Calculated properties

r2SCAN predicts that Ru (Fm-3m, cubic) (pulled along [111] under a steady isostatic pressure of 8 GPa, otherwise free to deform, stress and strain zeroed after pressurization) (remark: past the first instability in r2SCAN) has a lowest phonon frequency at 5% tensile strain (small-supercell wavevectors, translational modes excluded, negative if imaginary) of -1.53 THz, a lowest phonon frequency at 10% tensile strain (small-supercell wavevectors, translational modes excluded, negative if imaginary) of -4.20 THz and a lowest phonon frequency at 15% tensile strain (small-supercell wavevectors, translational modes excluded, negative if imaginary) of -5.28 THz.
r2SCAN predicts that Ag3Sn (Pmmn, orthorhombic) (D0a, b < c < a, (010)[001] shear, other stress components relaxed) has a lowest phonon frequency on a small supercell's q-grid at shear strain γ = 9.6% (zone-center acoustic modes omitted, negative for an unstable mode) of 1.57 THz.
r2SCAN gives NiAl (Pm-3m, cubic) ([210] tensile deformation with full transverse and shear relaxation) (remark: past the first instability in r2SCAN) a lowest phonon frequency at 30% tensile strain (small-supercell wavevectors, translational modes excluded, negative if imaginary) of -1.89 THz and a lowest phonon frequency at 35% tensile strain (small-supercell wavevectors, translational modes excluded, negative if imaginary) of -3.70 THz.
r2SCAN predicts that SiC (F-43m, cubic) (fully relaxed (001)[100] shear deformation) has a lowest phonon frequency on a small supercell's q-grid at shear strain γ = 35% (zone-center acoustic modes omitted, negative for an unstable mode) of 5.64 THz.
PBEsol predicts that Co (Fm-3m) (in shear on (111) along [11-2], other stresses relaxed) has a lowest phonon frequency on a small supercell's q-grid at shear strain γ = 7% (zone-center acoustic modes omitted, negative for an unstable mode) of 2.03 THz.
r2SCAN predicts that CuI (F-43m, cubic) (fully relaxed (111)[-1-12] shear deformation) has a lowest phonon frequency on a small supercell's q-grid at shear strain γ = 28% (zone-center acoustic modes omitted, negative for an unstable mode) of 0.80 THz.
r²SCAN+rVV10 gives Sb2Te3 (R-3m, rhombohedral) (tetradymite structure, uniaxial tension along [2-1-10], other stresses relaxed) a lowest phonon frequency at 5% tensile strain (small-supercell wavevectors, translational modes excluded, negative if imaginary) of 0.36 THz.
r2SCAN gives ZnO (P6_3mc, hexagonal) (wurtzite, uniaxial compression along [2-1-10], all other stress components relaxed) a minimum phonon frequency over q-points commensurate with a small supercell at a compressive strain of 12% (excluding acoustic modes at Γ, imaginary given as negative) of 1.56 THz.